DFT results

Calculations on chalcopyrite CuGaS2 (I-42d) with r²SCAN+SOC yield a spin splitting ΔEVB of 0.00 meV and a magnitude of the conduction-band spin splitting of 0.00 meV.